Computed values

## Sn3Ti5Hf (P6_3/mcm, no. 193)
r²SCAN results
density of electronic states at ε_F: 0.10 per eV per atom

## Ga2IrRhFe2Ti2 (P-4m2, no. 115)
r²SCAN results
density of electronic states at ε_F: 0.027 per eV per atom